DFT-r2SCAN gives Mo$_{2}$TaB$_{2}$ (Cmmm) a density of 11.16 g/cm³, an energy above competing phases of 20 meV/atom, a cohesive energy of 6.89 eV/atom and a states at Fermi level of 0.40 per eV per atom.
DFT-r2SCAN predicts that PbGaSr$_{2}$N (P2$_{1}$/m) has a density of 5.91 g/cm³, an energy above competing phases of -2 meV/atom, a cohesive energy of 3.54 eV/atom and a states at Fermi level of 0.09 per eV per atom.
DFT-r2SCAN predicts that Mo$_{2}$Ge$_{2}$C (P6$_{3}$/mmc) has a density of 7.89 g/cm³, an energy above competing phases of 143 meV/atom, a cohesive energy of 5.33 eV/atom and a states at Fermi level of 0.43 per eV per atom.
DFT-r2SCAN predicts that AlNi$_{4}$Ce$_{2}$Si$_{3}$ (P$\bar{4}$m2) has a density of 6.72 g/cm³, an energy above competing phases of -8 meV/atom, a cohesive energy of 5.19 eV/atom and a states at Fermi level of 0.75 per eV per atom.
r2SCAN+rVV10 gives KGe$_{3}$AsP$_{2}$ (Pnma) a density of 3.86 g/cm³, an energy above competing phases of 8 meV/atom and a cohesive energy of 3.57 eV/atom.
DFT-r2SCAN predicts that Nb (spin-paired calculation) has a density of 8.56 g/cm³, a cohesive energy of 6.43 eV/atom and a states at Fermi level of 1.42 per eV per atom. In experiments on Nb (Im-3m), the cohesive energy is 7.71 eV per atom (heat of sublimation). In experiments on Nb (bc cubic, Im-3m), the density is 8.57 g/cm³ (293 K).
DFT-r2SCAN gives Fe$_{4}$Ba$_{4}$O$_{11}$ (Cmmm) a density of 6.27 g/cm³, an energy above competing phases of 24 meV/atom and a cohesive energy of 5.33 eV/atom.
DFT-r2SCAN gives W$_{3}$La$_{2}$O$_{12}$ (Pbcn) a density of 4.15 g/cm³, an energy above competing phases of 49 meV/atom and a cohesive energy of 6.69 eV/atom. Experimentally, W3La2O12 (C2/c) has a density of 6570 kg/m³.
r2SCAN+rVV10 gives TiCuKTe$_{3}$ (Cmcm) a density of 5.41 g/cm³, an energy above competing phases of 31 meV/atom, a cohesive energy of 3.70 eV/atom and a states at Fermi level of 0.10 per eV per atom.
DFT-r2SCAN predicts that normal spinel Mg2SnO4 (Fd-3m) has a density of 4.88 g/cm³, an energy above competing phases of 37 meV/atom and a cohesive energy of 5.05 eV/atom. Experiment gives Mg2SnO4 (Fd-3m) a density of 4.74 g/cm³.
DFT-r2SCAN gives LaZnSn (P63/mmc) a density of 6.80 g/cm³, an energy above competing phases of -90 meV/atom, a cohesive energy of 3.66 eV/atom and a states at Fermi level of 0.15 per eV per atom.
DFT-r2SCAN predicts that Ta2Nb6W (P-1) has a density of 11.48 g/cm³, an energy above competing phases of 22 meV/atom, a cohesive energy of 6.95 eV/atom and a states at Fermi level of 1.17 per eV per atom.